First-principles data

monoclinic ZrO2, F dopant on an O site paired with an Y dopant on a Zr site, charge +1, spin 1/2, on the O site with 3 Zr at a mean 2.09 Å, about C1 symmetry, nucleus: Zr with 7 O at 2.05 to 2.28 Å, 2.18 Å from the atom with the most spin / HSE06 hybrid DFT / ⁹¹Zr quadrupole coupling constant C_Q: 20.3 MHz / asymmetry parameter η: 0.63 / atomic spin population (Voronoi partitioning): -0.014 electrons / atomic s spin population ρ_s (PAW sphere): -0.002 electrons / p-orbital spin population in the atom's PAW sphere: -0.001 electrons / atomic d spin population ρ_d (PAW sphere): -0.011 electrons